Computed values

Within PBEsol, an individual Fe atom on the (10-10) surface of Ru is found to have a d(ad–Ru), shortest, most stable site of 2.43 angstrom, a zad − z_top(clean) at the lowest-energy site of 1.35 angstrom, a Bader charge q in the most favorable site of 0.33 e and an adatom spin moment magnitude (Hirshfeld) at the preferred adsorption site of 2.97 Bohr magnetons.